Calculated properties

DFT (LDA) gives RbSc5Te8 in C2/m (remark: doubtful: the gap is so narrow that the bands may be inverted) a direction-averaged hole mass m_h (harmonic mean) of 0.218 m₀.
rev-vdW-DF2 gives a two-dimensional crystal of ordered As2S1.5Te1.5 in Cm (1 ML) a direction-averaged hole mass m_h (harmonic mean) of 0.298 m₀.
HISS+SOC predicts that a two-dimensional crystal of ZrSn2S6 in P-31m (3-layer slab) (remark: doubtful) has a direction-averaged hole mass m_h (harmonic mean) of 0.556 m₀.
DFT (PBEsol) predicts that ordered Cs0.75Rb0.25GdSe2 in R-3m has a direction-averaged hole mass m_h (harmonic mean) of 0.388 m₀, a G_VRH of 21.87 GPa, an E_Hill of 54.89 GPa, a stiffness matrix element C11 of 66.95 GPa, a stiffness matrix element C12 of 18.96 GPa and a stiffness matrix element C13 of 23.31 GPa.